Relaxed structures from a DFT study of these cases:
- the sublimation Y2(OtBu)2(C5H5)4(s) → Y2(OtBu)2(C5H5)4(g); molecular crystal, hypothetical packing copied from the Er analogue
- the sublimation 1/2 Y2(OtBu)2(C5H5)4(s) → YC14H19O(g); molecular crystal, hypothetical packing copied from the Er analogue
- gaseous Y2(OtBu)2(C5H5)4 in the saturated vapor over solid Y2(OtBu)2(C5H5)4; molecular crystal, hypothetical packing copied from the Er analogue
- gaseous YC14H19O in the saturated vapor over solid Y2(OtBu)2(C5H5)4; molecular crystal, hypothetical packing copied from the Er analogue
- gaseous YC14H19O, the monomer of Y2(OtBu)2(C5H5)4; hypothetical packing copied from the Er analogue

They can include metastable forms, forms that only their symmetry keeps from distorting, and reference structures, such as a clean host or a free molecule. Many lattices were held, and may come from another functional.

The crystal (YC14H19O), relaxed in rev-vdW-DF2 with the lattice free:
{"group": "P2_1/c", "cell": {"a": 8.301, "b": 15.664, "c": 11.494, "beta": 122.93}, "sites": [["C", "4e", 0.0554, 0.6159, 0.2453], ["C", "4e", 0.0696, 0.0982, 0.6391], ["C", "4e", 0.0761, 0.1059, 0.765], ["C", "4e", 0.1662, 0.6696, 0.482], ["C", "4e", 0.2028, 0.1573, 0.6438], ["C", "4e", 0.2147, 0.1684, 0.8476], ["C", "4e", 0.2314, 0.6421, 0.3859], ["C", "4e", 0.291, 0.0084, 0.1849], ["C", "4e", 0.2944, 0.1998, 0.7733], ["C", "4e", 0.3277, 0.7186, 0.3641], ["C", "4e", 0.3924, 0.0857, 0.2104], ["C", "4e", 0.4055, 0.5476, 0.7984], ["C", "4e", 0.4232, 0.0037, 0.6051], ["C", "4e", 0.43, 0.5783, 0.1596], ["H", "4e", 0.0111, 0.5703, 0.7075], ["H", "4e", 0.024, 0.5556, 0.9466], ["H", "4e", 0.0245, 0.0641, 0.2434], ["H", "4e", 0.0423, 0.1708, 0.3022], ["H", "4e", 0.0778, 0.6202, 0.489], ["H", "4e", 0.0787, 0.7281, 0.4414], ["H", "4e", 0.0979, 0.5955, 0.1737], ["H", "4e", 0.1509, 0.5057, 0.5928], ["H", "4e", 0.2209, 0.7298, 0.814], ["H", "4e", 0.2309, 0.1676, 0.5627], ["H", "4e", 0.2529, 0.189, 0.9499], ["H", "4e", 0.2904, 0.6835, 0.5872], ["H", "4e", 0.3088, 0.0281, 0.5048], ["H", "4e", 0.3205, 0.6276, 0.1079], ["H", "4e", 0.3415, 0.141, 0.1424], ["H", "4e", 0.367, 0.6117, 0.8116], ["H", "4e", 0.3786, 0.702, 0.2965], ["H", "4e", 0.4014, 0.2498, 0.3076], ["H", "4e", 0.4489, 0.7432, 0.4629], ["O", "4e", 0.3636, 0.5695, 0.4458], ["Y", "4e", 0.4121, 0.0356, 0.831]]}

A free molecule (28 C, 38 H, 2 O and 2 Y atoms), relaxed in rev-vdW-DF2:
70
pbc="F F F"
H 3.108 0.804 -3.496
H 1.41 0.281 -3.49
H 2.642 -0.665 -2.613
H 3.298 1.967 0.022
H 4.203 1.675 -1.484
H 3.705 0.299 -0.476
H 0.714 2.596 -2.606
H 2.43 3.036 -2.747
H 1.579 3.288 -1.203
H -3.108 -0.804 3.496
H -1.41 -0.281 3.49
H -2.642 0.665 2.613
H -3.298 -1.967 -0.022
H -4.203 -1.675 1.484
H -3.705 -0.299 0.476
H -0.714 -2.596 2.606
H -2.43 -3.036 2.747
H -1.579 -3.288 1.203
H -0.6 1.302 -4.158
H -3.074 2.034 -3.413
H -0.162 -1.206 -3.231
H -4.172 0.003 -2.015
H -2.351 -2.01 -1.928
H -3.665 3.142 -1.389
H -3.751 2.039 1.059
H -1.177 4.106 -1.795
H -1.304 2.332 2.187
H 0.272 3.607 0.447
H 3.665 -3.142 1.389
H 3.751 -2.039 -1.059
H 1.177 -4.106 1.795
H 1.304 -2.332 -2.187
H -0.272 -3.607 -0.447
H 0.6 -1.302 4.158
H 3.074 -2.034 3.413
H 0.162 1.206 3.231
H 4.172 -0.003 2.015
H 2.351 2.01 1.928
O 1.042 0.629 -0.785
O -1.042 -0.629 0.785
C 2.318 0.348 -2.879
C 3.396 1.293 -0.839
C 1.674 2.615 -2.065
C -2.318 -0.348 2.879
C -3.396 -1.293 0.839
C -1.674 -2.615 2.065
C 2.086 1.206 -1.628
C -2.086 -1.206 1.628
C -1.286 0.706 -3.558
C -2.594 1.088 -3.175
C -1.059 -0.614 -3.082
C -3.168 0.021 -2.437
C -2.217 -1.036 -2.393
C -2.833 3.08 -0.692
C -2.874 2.49 0.594
C -1.524 3.582 -0.906
C -1.595 2.652 1.191
C -0.763 3.325 0.27
C 2.833 -3.08 0.692
C 2.874 -2.49 -0.594
C 1.524 -3.582 0.906
C 1.595 -2.652 -1.191
C 0.763 -3.325 -0.27
C 1.286 -0.706 3.558
C 2.594 -1.088 3.175
C 1.059 0.614 3.082
C 3.168 -0.021 2.437
C 2.217 1.036 2.393
Y -1.218 0.936 -0.868
Y 1.218 -0.936 0.868

A free molecule (14 C, 19 H, 1 O and 1 Y atoms), relaxed in rev-vdW-DF2:
35
pbc="F F F"
H -3.209 2.737 -0.994
H -2.257 2.46 0.494
H -3.182 1.118 -0.236
H -0.899 0.651 -3.186
H -2.391 1.636 -3.219
H -2.381 0.053 -2.39
H -0.155 3.31 -0.635
H -1.04 3.605 -2.16
H 0.41 2.559 -2.154
H -0.45 1.359 2.92
H 1.817 -0.007 3.493
H -2.312 -0.414 2.124
H 1.347 -2.625 3.039
H -1.207 -2.883 2.21
H 3.528 -1.854 1.221
H 1.799 -3.681 0.244
H 3.562 0.251 -0.474
H 0.76 -2.7 -2.054
H 1.837 -0.267 -2.484
O -0.574 0.692 -0.552
C -2.576 2.011 -0.459
C -1.783 0.953 -2.604
C -0.483 2.851 -1.581
C -1.348 1.617 -1.291
C -0.312 0.282 2.836
C 0.886 -0.436 3.124
C -1.293 -0.651 2.423
C 0.635 -1.814 2.901
C -0.704 -1.947 2.449
C 2.936 -1.755 0.313
C 2.026 -2.712 -0.198
C 2.947 -0.643 -0.575
C 1.478 -2.195 -1.407
C 2.058 -0.924 -1.646
Y 0.531 -0.634 0.506

A free molecule (14 C, 19 H, 1 O and 1 Y atoms), relaxed in rev-vdW-DF2:
35
pbc="F F F"
H 3.666 0.581 -2.295
H 2.199 -0.387 -2.617
H 3.154 -0.682 -1.138
H 2.113 2.486 0.608
H 3.611 2.327 -0.356
H 3.116 1.015 0.753
H 0.775 1.693 -2.812
H 2.199 2.733 -2.516
H 0.749 2.887 -1.483
H -1.899 -1.648 -2.451
H -3.541 -2.082 -0.345
H 0.564 -2.52 -1.782
H -2.091 -3.24 1.615
H 0.443 -3.525 0.719
H 0.345 1.463 2.824
H -1.174 2.739 1.003
H -1.033 -0.7 3.694
H -3.494 1.371 0.742
H -3.395 -0.761 2.393
O 0.835 0.433 -0.482
C 2.794 0.097 -1.827
C 2.746 1.778 0.05
C 1.384 2.173 -2.03
C 1.93 1.112 -1.066
C -1.613 -2.087 -1.495
C -2.478 -2.317 -0.387
C -0.323 -2.565 -1.153
C -1.718 -2.928 0.641
C -0.382 -3.07 0.172
C -0.646 1.157 2.492
C -1.445 1.829 1.536
C -1.365 0.01 2.938
C -2.658 1.098 1.386
C -2.614 -0.014 2.266
Y -0.753 -0.458 0.403

A free molecule (14 C, 19 H, 1 O and 1 Y atoms), relaxed in rev-vdW-DF2:
35
pbc="F F F"
H -3.48 1.481 -2.122
H -3.272 0.752 -0.504
H -2.745 -0.14 -1.957
H 0.244 2.034 -2.661
H -1.357 2.263 -3.422
H -0.684 0.619 -3.23
H -1.947 2.753 0.305
H -2.121 3.555 -1.283
H -0.495 3.284 -0.59
H -2.532 -1.477 1.204
H -0.88 -1.64 3.342
H -1.399 -2.828 -0.829
H 1.285 -3.076 2.613
H 0.965 -3.824 0.041
H 2.611 -0.353 3.131
H 3.516 -1.936 1.143
H 1.908 2.026 2.048
H 3.381 -0.537 -1.164
H 2.369 1.902 -0.604
O -0.613 0.635 -0.578
C -2.816 0.86 -1.501
C -0.767 1.611 -2.759
C -1.503 2.855 -0.698
C -1.419 1.481 -1.376
C -1.575 -1.994 1.237
C -0.695 -2.063 2.354
C -0.976 -2.698 0.166
C 0.437 -2.833 1.977
C 0.275 -3.211 0.621
C 2.666 -0.089 2.076
C 3.148 -0.918 1.034
C 2.297 1.164 1.506
C 3.067 -0.184 -0.182
C 2.557 1.107 0.114
Y 0.552 -0.577 0.549
